Calculated properties

We ran PBE0 on Ba8Sr23ScO32 (space group P4/mmm) and found that its magnetization M is 0.00 μB per atom.
We ran r2SCAN on Ca2MgAg3 (space group P6_3/mmc) and found that its enthalpy of formation is -0.25 eV atom⁻¹.